We ran rev-vdW-DF2 with HSE06 band edges on Re on Zn's site in ZnInGaO4 (R3m) (with the pure elements as reservoirs) (remark: an unsure finite-size correction; not checked against measurements) and found that its formation energy (E_F = E_g/2) is 0.13 eV and its thermodynamically stable charge state at E_F = E_VBM + E_g/2 is 3 e.